Calculated properties

* amorphous InGaZnO4, Zn atom (neighbours O at 1.84, 1.90 and 1.94 Å; nearest metal Ga at 2.76 Å; 2.76 Å from the defect) at an O vacancy (charge +2; the missing O was bonded to 1 Ga and 2 Zn; nearest metals Zn at 2.6 Å, Zn at 2.8 Å, Zn at 2.9 Å, Ga at 2.9 Å and Ga at 3.5 Å): DFT (r2SCAN) (remark: not checked against measurements; a learned potential made the glass; without the cell's charged background, about 0.2 eV higher per unit of positive charge; with the core hole its sign may differ) initial-state Zn 1s binding energy relative to the average for zinc in the defect-free film 1.21 eV, Zn 1s binding energy shift without final-state effects, relative to the same atom in the absence of the defect 1.17 eV